formula & space group & system & method & remark & result \\
\hline
InGaZnO4 quenched into the amorphous state at 270 K ps⁻¹ & - & O atom (neighbours Ga at 1.83 Å (which has 4 O), In at 2.10 Å (4 O), In at 2.19 Å (4 O); 2.53 Å from the defect) at interstitial H (charge -1; as H on metal; nearest metals Ga at 1.7 Å, In at 2.0 Å, In at 2.7 Å, Ga at 3.1 Å and Ga at 3.1 Å) & r2SCAN ΔSCF & not checked against measurements; a learned potential made the glass; usually not the lowest form at this charge; without the cell's charged background, about 0.2 eV higher per unit of positive charge & core-level O 1s binding-energy shift (relative to its element's mean in the defect-free film) 0.04 eV \\
amorphous ZrO2 on amorphous Al2O3 & - & O atom (bonded to 2 Al at 1.79 to 1.86 Å and 1 Zr at 2.06 Å; 2.9 Å from the defect's centre; 1.0 Å into the amorphous Al2O3 from the interface) at interstitial H (charge +1; at the interface) in a stack & HSE06 ΔSCF & atoms' shifts narrowly missed their lab check; one small model of the interface & core-level O 1s binding-energy shift (relative to the same atom without the defect) 0.21 eV \\
rutile O2Sn & - & carbon atom occupying an oxygen lattice site, charge +2, atom: O with 1 C at 1.28 Å and 2 Sn at 2.14 to 2.43 Å, 1.3 Å from the defect & HSE06 ΔSCF on r2SCAN geometries & such values missed their lab check & core-level O 1s binding-energy shift (relative to the perfect crystal) 2.91 eV \\
model 4 of the SiO2/Si(001) interface & - & O atom (bonded to 2 Si at 1.63 to 1.64 Å with an angle of 138°; 3.4 Å from the defect's centre; 0.1 Å into the Si from the interface) at a Si dangling bond (backed by three Si, a centre of the Pb family) (charge -1; 1.1 Å into the Si from the interface) in a stack & r2SCAN ΔSCF on HSE06 geometries & atoms' shifts narrowly missed their lab check; one small model of the interface & core-level O 1s binding-energy shift (relative to the same atom without the defect) -0.76 eV \\
SiO2 (amorphous, dried, strained and exposed Si, free OH: 1.4/nm²) & - & O atom (bonded to C and Al, and to Si of the surface) of intact adsorbed AlMe2(OiPr), surface coverage 0.69 nm⁻² & HSE06 ΔSCF on r2SCAN+rVV10 geometries & not checked against measurements; one small patch, and a learned potential made the glass; the surface is metastable, as it has a lower form; at best metastable, as a reacted form is lower & core-level O 1s binding-energy shift (relative to O bonded to C and Al in gaseous AlMe2(OiPr)) 2.10 eV \\
bare Ir(111) surface & - & O atom (bonded to C) of intact adsorbed CO, surface coverage 0.98 nm⁻² & PBEsol ΔSCF on r2SCAN+rVV10 geometries & not checked against measurements & core-level O 1s binding-energy shift (relative to O bonded to C in gaseous CO, after adding the adsorbate-free surface's work function) -4.99 eV \\
amorphous indium-zinc oxide (2:1 In:Zn) & - & O atom (neighbours Zn at 1.96 Å (which has 4 O), In at 2.12 Å (4 O), In at 2.19 Å (6 O), In at 2.56 Å (6 O); 2.78 Å from the defect) at an O vacancy holding one H (charge +1; as H on metal; the missing O was bonded to 3 In; nearest metals In at 1.8 Å, In at 2.1 Å, In at 3.5 Å, In at 3.6 Å and In at 3.6 Å) & r2SCAN ΔSCF & not checked against measurements; a learned potential made the glass; includes a lasting rearrangement of the glass; without the cell's charged background, about 0.2 eV higher per unit of positive charge & core-level O 1s binding-energy shift (relative to its element's mean in the defect-free film) -0.05 eV \\
wurtzite OZn & - & defect pair of a copper atom occupying a zinc lattice site and a tin atom occupying a zinc lattice site, charge +1, atom: O with 1 Sn at 1.98 Å and 3 Zn at 2.05 to 2.10 Å, 2.0 Å from the defect & HSE06 ΔSCF on r2SCAN geometries & such values missed their lab check & core-level O 1s binding-energy shift (relative to the perfect crystal) 1.36 eV \\
amorphous In-Ga-Zn oxide (In:Ga:Zn = 3:2:1) & - & O atom (of a hydroxyl; neighbours In at 2.10 Å (which has 5 O), Zn at 2.17 Å (5 O), In at 2.41 Å (4 O); H at 0.979 Å; 0.98 Å from the defect) at interstitial H (charge -1; as a hydroxyl; nearest metals Zn at 2.3 Å, In at 2.5 Å, Ga at 2.6 Å, In at 2.8 Å and In at 3.4 Å) & r2SCAN ΔSCF & a learned potential made the glass; it may ionize in a larger cell; metals trap two of the electrons, and in HSE06 such forms are almost never as stable as charge +1; without the cell's charged background, about 0.2 eV higher per unit of positive charge & core-level O 1s binding-energy shift (relative to its element's mean in the defect-free film) 1.11 eV \\
beta-Ga2O3 & C2/m & Mg on Ga's site next to a vacancy of O, charge +1, on the O site with 4 Ga at 1.87 to 2.08 Å and the Ga site with 6 O at 1.94 to 2.08 Å, atom: O with 2 Ga at 1.81 Å and 1 Mg at 1.91 Å, 1.9 Å from the defect & r2SCAN ΔSCF & such values missed their lab check & core-level O 1s binding-energy shift (relative to the same site in the perfect crystal) -0.25 eV; core-level O 1s binding-energy shift (relative to the mean over O's sites in the perfect crystal) -0.13 eV; initial-state part of the O 1s shift (relative to the same site in the perfect crystal) -0.46 eV; final-state (screening) part of the O 1s shift (relative to the same site in the perfect crystal) 0.21 eV \\
bare Ru(0001) surface & - & O atom (in CH3O2S; bonded to S, and to Ru of the surface; one of 2 alike) of reacted MeSO3H (split into CH3O2S (on Ru) and OH (on Ru)), surface coverage 0.99 nm⁻² & PBEsol ΔSCF on r2SCAN+rVV10 geometries & not checked against measurements; other products may be lower & core-level O 1s binding-energy shift (relative to O bonded to S in gaseous MeSO3H, after adding the adsorbate-free surface's work function) -2.34 eV \\
hexagonal La2O3 & P-3m1 & silicon atom occupying a lanthanum lattice site, charge -1, atom: O with 1 Si at 1.82 Å and 5 La at 2.59 to 2.97 Å, 1.8 Å from the defect & r2SCAN ΔSCF & such values missed their lab check & core-level O 1s binding-energy shift (relative to the same site in the perfect crystal) 0.92 eV; core-level O 1s binding-energy shift (relative to the mean over O's sites in the perfect crystal) 0.65 eV; initial-state part of the O 1s shift (relative to the same site in the perfect crystal) 0.59 eV; final-state (screening) part of the O 1s shift (relative to the same site in the perfect crystal) 0.33 eV \\
m-HfO2(001)/a-SiO2 heterostructure & - & O atom (bonded to 1 H at 0.96 Å and 2 Hf at 2.10 to 2.15 Å; bonded to the added H; 0.5 Å into the monoclinic HfO2 from the interface) at interstitial H (charge +1; 0.4 Å into the amorphous SiO2 from the interface) in a stack & HSE06 ΔSCF & atoms' shifts narrowly missed their lab check; one small model of the interface & core-level O 1s binding-energy shift (relative to the same atom without the defect) 2.78 eV \\
In-Ga-Zn oxide (amorphous, 1:1:4 metal atomic ratio) & - & O atom (neighbours Zn at 1.91 Å (which has 4 O), Zn at 1.99 Å (4 O), Zn at 2.06 Å (4 O), In at 2.17 Å (6 O)), defect-free, melt-quenched sample 2 & LAK ΔSCF on r2SCAN geometries & not checked against measurements; a learned potential made the glass & core-level O 1s binding-energy shift (relative to its element's mean in the defect-free film) 0.26 eV \\
amorphous In-Ga-Zn oxide (In:Ga:Zn = 1:3:2) & - & O atom (neighbours Ga at 1.85 Å (which has 4 O), Ga at 1.85 Å (4 O), Zn at 1.89 Å (3 O); 2.84 Å from the defect) at an O vacancy (charge 0; the missing O was bonded to 2 Ga and 1 Zn; nearest metals Ga at 1.5 Å, Ga at 1.8 Å, Zn at 2.7 Å, Ga at 3.4 Å and Zn at 3.5 Å) & HSE06 ΔSCF on r2SCAN geometries & not checked against measurements; a learned potential made the glass & core-level O 1s binding-energy shift (relative to its element's mean in the defect-free film) 0.79 eV \\
m-HfO2 & - & defect pair of a tin atom occupying a hafnium lattice site and a native oxygen interstitial, charge +2, atom: O with 2 O at 1.46 to 1.51 Å and 2 Hf at 2.26 to 2.60 Å, part of the defect & r2SCAN ΔSCF & such values missed their lab check; less sure, as charge may have moved towards the hole & core-level O 1s binding-energy shift (relative to the mean over O's sites in the perfect crystal) 5.47 eV; final-state (screening) part of the O 1s shift (relative to the mean over O's sites in the perfect crystal) -0.65 eV \\